- near-interface V_N in a SiO2/Si3N4 stack, distance to interface 1 = 1.1 Å, in a-SiO2, Si coordination number 3, E_F − E_VBM(a-Si3N4) = 0, μ from the N2 molecule: r²SCAN (remark: one site in one model; the defect moves or rebonds away from this site; probably a metastable form; not converged with the cell's size; not checked against measurements) formation energy (charge -1) 5.08 eV
- SiH3 adsorbed on Si/Ti-terminated Ti5Si3(0001): r2SCAN+rVV10//rev-vdW-DF2 (remark: the same calculation in rev-vdW-DF2 missed its lab check; run without spin, with rev-vdW-DF2's change with spin added; the program warned about an electronic state) formation energy (against SiH4(g) and H2(g)) -2.19 eV
- CHCH2OH adsorbed on Co(0001): r2SCAN+rVV10//rev-vdW-DF2 (remark: the same calculation in rev-vdW-DF2 missed its lab check) formation energy (against CH4(g), H2O(g) and H2(g)) 2.29 eV
- Al(CH3CH(CH2)CH3)(iPr-amd) adsorbed on Al/Ni-terminated NiAl(110), iPr-amd: N,N'-diisopropylacetamidinate: RPBE//rev-vdW-DF2 (remark: the same calculation in rev-vdW-DF2 missed its lab check) formation energy (against Al(s), CH4(g), NH3(g) and H2(g)) 10.86 eV